Calculated properties

Q: What does PBE0-D3(BJ) give for the gas-phase reaction AlCl2(OSiMe3) → AlCl2 + OSiMe3 (remark: not checked against measurements)?
A: The BDE at 298 K is 526.6 kJ/mol and the entropy of reaction, ΔS_rxn (T = 298 K, P = 1 bar) is 177 J/(mol K).

Q: What does LAK + Landauer transport give for the (6̄ 6 5)//(7̄ 7 1) asymmetric tilt boundary between CsCl-type RuAl grains misoriented by 24.7° about [110] (remark: the same calculation in r2SCAN missed its lab check on pure metals' clean boundaries)?
A: The area-specific resistance is 1.21 fΩ m², the mean reflection coefficient for electrons arriving from the (6̄ 6 5) grain is 62.6 %, the mean reflection coefficient for electrons arriving from the (7̄ 7 1) grain is 62.0 % and the ballistic Landauer conductance per unit area is 0.5167 ×10¹⁵ S/m².

Q: What does transition-state theory with Eckart tunneling on ωB97M-V//ωB97X-D3(BJ) give for the gas-phase formation of AlH(CH₃)I and CH₄ from AlH(CH₃)₂ and HI by protonolysis (remark: this method missed its lab check on rates)?
A: The common logarithm of the limiting high-pressure reaction probability per collision at 100 °C is -5.6, the common logarithm of the limiting high-pressure reaction probability per collision at 200 °C is -5.2, the common logarithm of the limiting high-pressure reaction probability per collision at 300 °C is -4.9 and the common logarithm of the limiting high-pressure reaction probability per collision at 400 °C is -4.7.

Q: What does r2SCAN+rVV10 give for a substrate-free film of 16 cation planes cut parallel to (110) from a halite-type GaN crystal (Fm-3m) (bare) (remark: not checked against measurements)?
A: The cation-plane spacing d(7–8), numbered from the outermost plane, mean of top and bottom is 1.509 Å and the cation-plane spacing d(8–9), numbered from the outermost plane, mean of top and bottom is 1.474 Å.

Q: What does DD-PBE0 give for interstitial O in amorphous InGaZnO4 (at a site where it rests at charge 0 as a peroxide ion, with O bonded to Ga at 1.99 Å, Zn at 2.06 Å, In at 2.30 Å, and O bonded to Zn at 1.99 Å, Zn at 2.20 Å) (remark: a learned potential made the glass; not checked against measurements, and a related check on crystals missed; a single hole may be bound too weakly; one site in one model)?
A: The effective U of the defect is -0.67 eV.

Q: What does ωB97M-V//PBE0-D3(BJ) give for the gas-phase reaction Cu(acac)(PMe3) → Cu(acac) + PMe3 (acac: acetylacetonato) (remark: this method missed its lab check)?
A: The BDE at 298 K is 165.5 kJ/mol, the ΔrG (298 K, 1 bar) is 122 kJ/mol, the ΔrG (500 K, 1 bar) is 90 kJ/mol and the ΔrG (700 K, 1 bar) is 58 kJ/mol.

Q: What does r2SCAN meta-GGA give for LuAg2 [I4/mmm] (r2SCAN structure)?
A: The resistivity–mean free path product for transport along a, constant-λ approximation is 15.8 ×10⁻¹⁶ Ω m², the (ρ₀λ)_c, constant mean free path is 16.6 ×10⁻¹⁶ Ω m² and the ratio λ/⟨σ⟩ of mean free path to direction-averaged conductivity (constant λ) is 16.1 ×10⁻¹⁶ Ω m².

Task: estimate the transition-state theory on r2SCAN+rVV10 result for the reaction Mo(NtBu)2(NMe2)2 → Mo(NtBu)2(NMe2)* + NMe2* (Mo(NtBu)2(NMe2)2 = bis(tert-butylimido)bis(dimethylamido)molybdenum) at a full inhibitor layer of bis(dimethylamino)dimethylsilane (bound by SiMe2(NMe2)2 → SiC6H17N2* + ½ H2; 2.0 per nm²) on Mo (110), bare (1.54 nm² cell, gas at 10 Pa) (remark: not checked against measurements; a higher saddle may lie on the way; an unconfirmed saddle; the inhibitors move aside, over an unknown barrier; with estimated vibrations).
Answer: log10 of the frequency factor for reaction of the adsorbed molecule in s⁻¹ at 250 °C 8.5 and log10 of the rate constant from the adsorbed state in s⁻¹ at 250 °C -23.1